Calculations on a N monovacancy complexed with a F dopant on an O site in disilicon dinitride oxide (space group Cmc2_1, No. 36) (C1 geometry, q = -1) with PBEsol at r2SCAN's lattice yield a F–Si bond length at the defect of 1.691 Å.
Calculations on a surface F atom (bonded to Si, and to Al of the adsorbate; level with the adsorbate-free surface's top heavy atom) beside intact adsorbed AlCl3 on β-Si3N4(0001):F,NH (6.0 and 6.0 nm⁻²) (coverage = 0.67/nm2) with r2SCAN+rVV10 yield a F-Si bond distance of 1.67 Å and a fluorine–aluminum bond distance to the adsorbate of 1.88 Å.